When adsorbed Si<sub>3</sub>H<sub>8</sub> reacting with adsorbed I to give adsorbed SiH<sub>3</sub>SiH<sub>2</sub>SiH<sub>2</sub> plus adsorbed HI on the Si-terminated (110) surface of Mo<sub>3</sub>Si precovered with 5.9 I per nm² (surface cell area 1.35 nm²) is calculated with rev-vdW-DF2 (remark: this method missed its lab check on clean surfaces' barriers; the layer rearranges into a higher form than its reference, and a lower one may exist), the reverse activation barrier from the separately adsorbed products is 1.52 eV. We ran optB88-vdW//rev-vdW-DF2 on the reaction H2* → 2 H* on Al/Co-terminated CoAl(110) precovered with 7.7 CH3 per nm² (0.91 nm² cell) (remark: the same calculation in rev-vdW-DF2 missed its lab check on clean surfaces' barriers) and found that its reverse activation barrier from the separately adsorbed products is 2.04 eV and its energy of the transition state relative to the gas-phase reactant is 1.20 eV. When the dissociation of adsorbed N<sub>2</sub>O into adsorbed NO and N on Mo(110) at an EtCp precoverage of 2.3 nm⁻² (surface cell area 1.75 nm²) is calculated with rev-vdW-DF2 (remark: this method missed its lab check on clean surfaces' barriers), the reverse activation barrier from the separately adsorbed products is 2.22 eV and the energy of the transition state relative to the gas-phase reactant is -2.62 eV. When the elementary step SiH<sub>3</sub>Cl* → SiH<sub>2</sub>Cl* + H* on the Si termination of NbSi<sub>2</sub>(10-12) at 5.2 nm⁻² I precoverage (surface cell area 1.53 nm²) is calculated with RPBE//rev-vdW-DF2 (remark: the saddle has no imaginary mode on a rigid slab; the layer rearranges into a higher form than its reference, and a lower one may exist; getting through the layer probably has a higher barrier), the reverse activation barrier from the separately adsorbed products is 0.66 eV and the energy of the transition state relative to the gas-phase reactant is 0.54 eV. When CH<sub>4</sub> dissociation to CH<sub>3</sub> + H on Ru(10-15) with 7.4 preadsorbed CH<sub>3</sub> per nm² (surface cell area 1.35 nm²) is calculated with RPBE//rev-vdW-DF2, the reverse activation barrier from the separately adsorbed products is 0.37 eV, the energy of the transition state relative to the gas-phase reactant is 1.66 eV and the energy of the transition state less that on the clean surface, both relative to the gas is 0.92 eV. When SiH<sub>3</sub>Cl* dissociation to SiH<sub>2</sub>Cl* + H* on the (112) face of Si-terminated tetragonal MoSi<sub>2</sub> carrying 1.8 C<sub>6</sub>H<sub>6</sub> per nm² (surface cell area 1.65 nm²) is calculated with r2SCAN+rVV10//rev-vdW-DF2 (remark: the same calculation in rev-vdW-DF2 missed its lab check on clean surfaces' barriers; an adsorbed state may be short-lived; DFT didn't follow the whole path), the reverse activation barrier from the separately adsorbed products is 1.17 eV. We ran RPBE//rev-vdW-DF2 on the reaction Si2H6* → 2 SiH3* on Ru/Si-terminated CsCl-type RuSi(110) precovered with 2.1 tmm per nm² (0.97 nm² cell, tmm: trimethylenemethane) and found that its reverse activation barrier from the separately adsorbed products is 1.44 eV, its energy of the transition state relative to the gas-phase reactant is -0.42 eV and its energy of the transition state less that on the clean surface, both relative to the gas is 0.42 eV. We ran RPBE//rev-vdW-DF2 on the bond scission step SiHCl<sub>3</sub>* → SiHCl<sub>2</sub>* + Cl* on the Ni/Si-terminated (111) facet of NiSi decorated with Ni adatoms at 7.8 nm⁻² (surface cell area 1.16 nm²) (remark: an adsorbed state may be short-lived; only an estimate, as no saddle converged) and found that its reverse activation barrier from the separately adsorbed products is 1.28 eV. We ran optB88-vdW//rev-vdW-DF2 on CH<sub>3</sub>CH<sub>2</sub>I* → CH<sub>2</sub>CH<sub>2</sub>I* + H* on Rh(111) at an hfac precoverage of 1.3 nm⁻² (1.57 nm² cell, hfac: hexafluoroacetylacetonate) (remark: the same calculation in rev-vdW-DF2 missed its lab check on clean surfaces' barriers; an adsorbed state may be short-lived; further bonds break past the saddle) and found that its reverse activation barrier from the separately adsorbed products is 0.63 eV. We ran r2SCAN+rVV10//rev-vdW-DF2 on the reaction NH* + O* → OH* + N* on Si-terminated CoSi2(111) precovered with 5.4 SiCl per nm² (surface cell area 1.12 nm²) (remark: the same calculation in rev-vdW-DF2 missed its lab check on clean surfaces' barriers; the surface itself rearranges; the products may have a lower form, or attract; only an estimate, as no saddle converged; the top lies below the separated reactants or products) and found that its reverse activation barrier from the separately adsorbed products is -0.32 eV. When the reaction CH* → C* + H* on Ni-terminated δ-Ni2Si(100) (axes b < a < c) precovered with 13.4 Si per nm² (surface cell area 1.05 nm²) is calculated with RPBE//rev-vdW-DF2 (remark: the surface itself rearranges), the reverse activation barrier from the separately adsorbed products is 1.43 eV. When Si<sub>3</sub>H<sub>8</sub>* → SiH<sub>3</sub>SiH<sub>2</sub>* + SiH<sub>3</sub>* on silicon-terminated C54-TiSi<sub>2</sub>(111) with 5.9 preadsorbed I/nm² (surface cell area 1.36 nm²) is calculated with optB88-vdW//rev-vdW-DF2 (remark: the same calculation in rev-vdW-DF2 missed its lab check on clean surfaces' barriers; the layer rearranges into a higher form than its reference, and a lower one may exist; the surface itself rearranges; the layer has a lower arrangement that the search missed), the reverse activation barrier from the separately adsorbed products is 1.61 eV. When SiH<sub>2</sub>I<sub>2</sub>* → SiHI<sub>2</sub>* + H* on Co/Si-terminated CoSi(100) with 0.6 iPr-dad per nm² (1.56 nm² cell, iPr-dad: 1,4-diisopropyl-1,4-diazabutadiene) is calculated with rev-vdW-DF2 (remark: this method missed its lab check on clean surfaces' barriers; an adsorbed state may be short-lived), the reverse activation barrier from the separately adsorbed products is 0.60 eV. We ran r2SCAN+rVV10//rev-vdW-DF2 on the surface reaction AlH(CH<sub>3</sub>)<sub>2</sub>* → Al(CH<sub>3</sub>)<sub>2</sub>* + H* on aluminum-terminated RuAl(100) precovered with 11.2 CO/nm² (surface cell area 1.07 nm²) (remark: the same calculation in rev-vdW-DF2 missed its lab check on clean surfaces' barriers; the layer rearranges into a higher form than its reference, and a lower one may exist; an adsorbed state may be short-lived; the surface itself rearranges) and found that its reverse activation barrier from the separately adsorbed products is 1.01 eV. We ran r2SCAN+rVV10//rev-vdW-DF2 on the Langmuir–Hinshelwood step NH<sub>3</sub>* + F* → NH<sub>2</sub>* + HF* on the (211) surface of Ir precovered with 12.8 F per nm² (surface cell area 1.09 nm²) (remark: the same calculation in rev-vdW-DF2 missed its lab check on clean surfaces' barriers; the layer rearranges into a higher form than its reference, and a lower one may exist; an adsorbed state may be short-lived) and found that its reverse activation barrier from the separately adsorbed products is 1.26 eV. We ran optB88-vdW//rev-vdW-DF2 on the elementary step SiH<sub>2</sub>Cl<sub>2</sub>* → SiH<sub>2</sub>Cl* + Cl* on the Pt-precovered (17.7 per nm²) Si-terminated PtSi(011) surface, axes b < a < c (surface cell area 1.58 nm²) (remark: the same calculation in rev-vdW-DF2 missed its lab check on clean surfaces' barriers; an adsorbed state may be short-lived; the path may rise further; only an estimate, as no saddle converged; further bonds break past the saddle) and found that its reverse activation barrier from the separately adsorbed products is 0.80 eV. When the reaction WOF4* + Si* → WOF3* + SiF* on Si-terminated tetragonal WSi2(112) precovered with 12.9 O per nm² (surface cell area 1.24 nm²) is calculated with optB88-vdW//rev-vdW-DF2 (remark: the same calculation in rev-vdW-DF2 missed its lab check on clean surfaces' barriers; the surface itself rearranges; the layer rearranges into a higher form than its reference, and a lower one may exist; the barrier may be too high, as the path starts above the reactants' lowest state; may include a further rebuilding of the surface), the reverse activation barrier from the separately adsorbed products is 2.96 eV.